DFT results

crystal	system	functional	remark	result
bare Cu(100)	ordered monolayer of the thiol C8H18S (R-SH → RS* + ½ H2, R = octyl)	r2SCAN+rVV10 on rev-vdW-DF2 geometries	not checked against measurements; without the metal adatoms that real thiolates bind; a small difference, which magnifies errors	reaction energy per added molecule (on going from 3.94 to 4.51 per nm², negative if favourable) -2.0 eV; reaction energy per added molecule (on going from 4.51 to 5.26 per nm², negative if favourable) -2.1 eV
a-SiO<sub>2</sub> slab with 4.1 surface OH per nm²	inhibitor layer of hexafluoroacetylacetone (enol) (bound by Hhfac + OH* → C5HO2F6* + H2O), 1.45 nm² cell	ωB97M-V//r2SCAN+rVV10	r2SCAN+rVV10 missed its lab check on layers' densities and losses; one patch of a glass that a learned potential made; the slab has a lower form; this layer may not form	reaction energy per added molecule (from 0 to 0.7 per nm²) -0.12 eV; reaction energy per added molecule (from 0.7 to 1.4 per nm²) 0.17 eV; reaction energy per added molecule (from 1.4 to 2.1 per nm²) 0.04 eV
bare (-111)-oriented monoclinic HfO<sub>2</sub> surface	ordered monolayer of the sulfonic acid C6H6O3S (R-SO3H → RSO3* + H*, R = phenyl, H* on a surface anion)	optB88-vdW on rev-vdW-DF2 geometries	not checked against measurements; a small difference, which magnifies errors	reaction energy per added molecule (on going from 2.29 to 4.58 per nm², negative if favourable) -1.9 eV
pristine W(110)	inhibitor layer of pentanenitrile (bound by BuCN → C5H8N* + ½ H2), 1.48 nm² cell	r2SCAN+rVV10	this method missed its lab check on layers' densities and losses	reaction energy per added molecule (from 0 to 0.7 per nm²) -3.46 eV; reaction energy per added molecule (from 0.7 to 1.3 per nm²) -3.69 eV; reaction energy per added molecule (from 1.3 to 2 per nm²) -3.62 eV; reaction energy per added molecule (from 2 to 2.7 per nm²) -2.41 eV; reaction energy per added molecule (from 2.7 to 3.4 per nm²) -0.72 eV